{"formula": "(100)-oriented Ca₃Ga₃Li surface", "sg": "C2/m", "xc": "DFT (PBEsol)", "vacuum work function [eV]": 2.98}
{"formula": "thallium pyrovanadate (Tl₄V₂O₇)", "sg": "P3̄m1", "xc": "hybrid DFT (HSE06)", "remark": "without LO-TO splitting", "highest-frequency Γ mode without LO–TO splitting [1/cm]": 920}
{"formula": "(0001)-oriented Ba₃GaN₃ surface", "sg": "P6₃/m", "xc": "DFT (r2SCAN)", "E_vac − E_VBM [eV]": 2.84}
{"formula": "Cl₄LiNd", "sg": "I4₁/a", "xc": "r²SCAN+rVV10", "lattice contribution to the thermal conductivity at room temperature, maximized over direction (Boltzmann equation, r2SCAN functional) [W m⁻¹ K⁻¹]": 1.88}
{"formula": "In4Sb2S9", "sg": "P21/m", "xc": "hybrid DFT (HSE06)", "calculated direct band gap [eV]": 1.63, "calculated energy gap including spin-orbit interaction [eV]": 1.50}
{"formula": "(213̄1)-oriented Ni₃Si₂Y surface", "sg": "P6/mmm", "xc": "DFT (r2SCAN)", "vacuum work function [eV]": 4.12}
{"formula": "Ag₂O₄SiZn", "sg": "Pc", "xc": "TASK", "calculated Eg^dir − Eg (TASK) [eV]": 0.11}
{"formula": "Ce₃SbTe₂", "sg": "Immm", "xc": "r²SCAN+rVV10", "E_form [eV per atom]": -1.61}